(100) tetragonal Hf-Ni-Sn compound Hf2Ni2Sn surface [No. 136], 3.5 Å thick layer | SevenNet-l3i5 (machine-learned potential) | E_surf: 1.41 J/m^2
cubic nickel copper oxide Ni3CuO [No. 221], neutral nickel-on-copper antisite (NiCu), 40 atoms per supercell | AM05 (remark: doubtful) | net spin magnetization integrated over the cell: 2.303 μ_B
orthorhombic Cr-Pd-Pt compound Cr2Pd3Pt3 [No. 69] | r2SCAN | bulk modulus K: 195 GPa
hexagonal Lu-Pd-Al compound LuPdAl [No. 189] | r2SCAN | lattice parameter a: 7.224 Å | lattice parameter c: 3.762 Å | crystal density: 9.034 g/cc | average nearest-neighbor distance: 2.728 Å | minimum interatomic distance: 2.593 Å
monoclinic titanium selenide Ti2Se3 [No. 11] | r2SCAN | average volume per atom: 20.6 A^3/atom
tetragonal barium niobium nickel arsenide BaNbNiAs2 [No. 119], phosphorus substituting for arsenic (PAs), 1 out of 10 | r2SCAN | lattice parameter a: 4.022 Å | lattice parameter c: 13.66 Å | average distance from the impurity site to the 4 nearest atoms: 2.384 Å | ΔV_atom/V_atom: -0.663 %
monoclinic vanadium molybdenum germanide VMo4Ge3 [No. 15] | r2SCAN | lattice parameter a: 10.96 Å | b lattice parameter: 9.815 Å | lattice parameter c: 4.882 Å
Pt2Ag [P21/m], (001) surface, 8.3 Å film | LDA | work function Φ: 5.06 eV
hexagonal Sc-Ru-Bi compound Sc6RuBi2 [No. 189], neutral vacancy on the scandium sublattice (VSc) (12-fold site), 27 atoms per supercell | HSE06 | density of states N(E) averaged over approximately E_F ± 0.4 eV: 0.606 states/eV per atom
(10-10) trigonal Co-Au-Cu-Sn compound CoAuCu4Sn6 surface [No. 164], 7.1 Å thick layer | HISS | work function Φ: 4.28 eV
Mo6BiSe8 [R-3], P substituting for Se (4-fold site), 1 in 16 | r2SCAN (remark: doubtful: the cells may differ in a second way, such as a distortion that only some of them made, so their differences needn't come from the stated change) | ΔE_sub: 0.67 eV
orthorhombic Ir-Rh-Sn compound IrRhSn [No. 62] | HSE06 | ΔH_f: -0.32 eV per atom